1. cubic Al1 F6 La1 (Fm-3m): AM05 (remark: doubtful) orientationally averaged effective hole mass (harmonic average) 5.573 m_e